Computed values

* HfSnO₄ (P2/c, No. 13), (001) facet, 10.5 Å thick film: LDA ionization energy 7.06 eV
* SrZn₂Al₂, (100) slab, roughly 8 angstroms thick, using the ordered phase's crystallographic axes, outermost aluminum atoms replaced by indium: OFR2 work function 3.82 eV
* L10 AuCu (P4/mmm), Ag substituting for Au, 25% Ag: r²SCAN density of states within about 0.4 eV of the Fermi level 0.287 states/eV per atom
* antifluorite magnesium silicide, germanium-on-magnesium substitution, 1/16 substitution: HSE06 theoretical gap between filled and empty levels 0.000 eV
* Sr₂ZnSbP (Ima2, No. 46): HSE06 volume 28.7 Å³/atom
* Cs₃RbK₂Bi₂ (P3m1, No. 156), barium-on-rubidium substitution, 1/4 substitution: r²SCAN theoretical widest gap near the Fermi level 0.263 eV, theoretical gap between filled and empty levels 0.000 eV
* CdGeBr4 (C2/m): r2SCAN+rVV10 formation energy -0.99 eV/atom
* Rb₂N₃I (P4/mbm, No. 127), selenium-on-iodine substitution, 1/8 substitution: r²SCAN net spin moment of the cell 1 μB, largest spin moment on one atom 0.841 μB
* Mg₆PtAg₂ (P-3m1, No. 164), (10-10) facet, 4.1 Å thick film: PBEsol surface energy 1.02 J/m2
* ilmenite-type LiNbO3 (R-3), Pd substituting for Li, 1 in 8: r²SCAN substitution energy 5.02 eV
* Ta4Al5 (I4/mmm), neutral Al vacancy (next to 8 Al and 4 Ta), 27-atom cell: PBEsol density of states within about 0.4 eV of the Fermi level 0.430 states/eV per atom
* K₂RuBr₆ (C2/m, No. 12): MS-B86bl largest spin moment on one atom 1.516 μB